hydroxyl-covered monoclinic HfO2(001) with a bridging OH density of 7.6 × 10¹⁴ cm⁻², surface O atom (bonded to 2 Hf; accepting an H bond from N; 0.8 Å below the adsorbate-free surface's top heavy atom) beside reacted HfCp(NMe2)3 (turned into C11H24HfN3 (with H from the slab, on Hf and O)), coverage 0.95 per nm² | PBEsol ΔSCF on r2SCAN+rVV10 geometries (remark: its lab check passed, but had no case like this; other products may be lower) | O 1s binding energy (referenced to the vacuum level of the adsorbate-free surface, calibrated to one measured line) 534.58 eV | O 1s BE shift from the substrate signal -0.82 eV